DFT results

formula	case	theory	remark	result
interstitial Ga in a-SiOₓ with stoichiometry parameter x = 1.5	total cell charge +3, mean over cells of the lowest-energy site	r2SCAN	the glass is a bond-switching model	total magnetisation 0 μ_B
O-vacancy defect near the SiO₂–4H-SiC(11̄00) interface	0.3 Å from interface 2 in a-SiO₂, coordinated by 2 Si	HSE06	one site in one model	net spin magnetic moment in charge state 0 0.00 μ_B; closest Si–Si distance across the vacancy at charge 0 2.51 Å
interstitial H near the interface of amorphous SiO₂ on amorphous InGaZnO₄ (model 2)	5.0 Å deep in the amorphous SiO₂ measured from interface #2, number of bonds: 1 to O for charge +1 e, 1 to Si for charge -1 e	HSE06	one site in one model	net spin magnetic moment in charge state 0 1 μ_B; closest-neighbor bond length of the H atom, to Si, charge state 0 1.453 Å; intrinsic atomic orbital (IAO) partial charge of H in charge state 0 -0.16 e; Hirshfeld spin population of the most spin-polarized atom, O, charge state 0 0.80 μ_B
substitutional In on an Hf site near the amorphous HfO₂/amorphous InGaZn₄O₇ interface	5.8 Å from interface 1 in a-HfO₂, coordinated by 7 O	HSE06	one site in one model	net spin magnetic moment in charge state -1 0.00 μ_B; closest-neighbor bond length of the In atom, to O, charge state -1 2.155 Å; intrinsic atomic orbital (IAO) partial charge of In in charge state -1 1.15 e
Si dangling bond (backed by three Si) near the interface of SiO2 on Si(001) under 1.5% biaxial compression	0.9 angstroms inside the silicon from interface 2	HSE06	one site in one model	net spin magnetic moment in charge state 0 1 μ_B; length of the shortest bond formed by the Si atom, with Si, in the 0 charge state 2.327 Å; intrinsic atomic orbital (IAO) partial charge of Si in charge state 0 -0.01 e; Hirshfeld spin population of the most spin-polarized atom, Si, charge state 0 0.56 μ_B
N on O's site with added H near the interface of amorphous Al2O3 on bixbyite In2O3(001)	0.1 Å into the bixbyite In2O3 from interface 1	HSE06	one site in one model; the passivant doesn't stay bonded at the defect	net spin magnetic moment in charge state +4 2 μ_B; Hirshfeld spin population of the most spin-polarized atom, O, charge state +4 0.85 μ_B
Sn on Ga's site with added F near the interface of amorphous Al2O3 on amorphous InGaZnO4	6.9 Å into the amorphous InGaZnO4 from interface 1	HSE06	one site in one model	net spin magnetic moment in charge state 0 0.00 μ_B
Hf adatom on freestanding monolayer 1T-SnS₂	-	HSE06	the same atoms are lower as another defect; such sites, shapes and spins missed their lab check	total spin moment, charge state +2 0.0 μ_B; nearest-neighbour Hf–S distance in charge state +2 2.38 Å; out-of-plane height of Hf above the monolayer's outer atomic plane in the +2 charge state 0.69 Å; Q_B(Hf) at q = +2 1.96 e; total spin moment, charge state +1 1 μ_B; nearest-neighbour Hf–S distance in charge state +1 2.37 Å
Ge-centred dangling bond with Si₂Ge back-bonds near the SiO₂/Si₀.₅Ge₀.₅(001) interface with Si₀.₅Ge₀.₅ at its own relaxed lattice constant	located in Si₀.₅Ge₀.₅, interface 1 at a distance of 0.9 Å	HSE06	one site in one model	net spin magnetic moment in charge state +1 0.00 μ_B; closest-neighbor bond length of the Ge atom, to Si, charge state +1 2.398 Å; intrinsic atomic orbital (IAO) partial charge of Ge in charge state +1 0.17 e
Si dangling bond (backed by two Si and one O) with Sb in place of the Si near the interface of HfO2/SiO2 on Si(001)	0.6 Å deep in Si, interface 1, top SiO₂/Si(001) interface	HSE06	one site in one model	net spin magnetic moment in charge state 0 0.00 μ_B; closest-neighbor bond length of the Sb atom, to O, charge state 0 2.014 Å; intrinsic atomic orbital (IAO) partial charge of Sb in charge state 0 0.61 e
sulfur vacancy in free-standing single-layer 2H-WS₂	-	HSE06	such sites, shapes and spins missed their lab check	total spin moment, charge state 0 0.0 μ_B; total spin moment, charge state -1 1 μ_B
O vacancy near the monoclinic-HfO₂(001)/amorphous-SiO₂ interface	3.4 Å into monoclinic HfO₂ from interface 1, site bonded to 3 Hf	HSE06	one site in one model	net spin magnetic moment in charge state 0 0.00 μ_B; closest Hf–Hf distance across the vacancy at charge 0 3.30 Å
free-standing 2H-MoS₂ monolayer with an adsorbed I atom	-	HSE06	such sites, shapes and spins missed their lab check	total spin moment, charge state +1 0.0 μ_B; nearest-neighbour I–S distance in charge state +1 2.38 Å; out-of-plane height of I above the monolayer's outer atomic plane in the +1 charge state 2.30 Å; Q_B(I) at q = +1 0.28 e; total spin moment, charge state 0 1 μ_B; nearest-neighbour I–S distance in charge state 0 2.91 Å
O vacancy near the amorphous HfO₂/amorphous InGaZnO₄ interface	distance to interface 1 = 5.1 Å, in a-InGaZnO₄, nearest neighbors 2 × Ga, 1 × In, 1 × Zn	HSE06	one site in one model	net spin magnetic moment in charge state +1 1 μ_B; closest Ga–Ga distance across the vacancy at charge +1 3.07 Å; Hirshfeld spin population of the most spin-polarized atom, Ga, charge state +1 0.37 μ_B
N vacancy near the interface of pseudomorphic Al₀.₂₅Ga₀.₇₅N on GaN(0001)	1.6 Å into the Al0.25Ga0.75N from interface 2, the N face, (000-1), of GaN against Al0.25Ga0.75N, at a site bonded to 1 Al + 3 Ga	HSE06	one site in one model	net spin magnetic moment in charge state -1 0.00 μ_B; closest Ga–Ga distance across the vacancy at charge -1 2.68 Å
N-site Cu substitutional in a freestanding hexagonal BN sheet	-	HSE06	such sites, shapes and spins missed their lab check	total spin moment, charge state +2 0.0 μ_B; nearest-neighbour Cu–B distance in charge state +2 2.08 Å; Q_B(Cu) at q = +2 0.13 e; total spin moment, charge state +1 1 μ_B; nearest-neighbour Cu–B distance in charge state +1 2.00 Å; Q_B(Cu) at q = +1 -0.03 e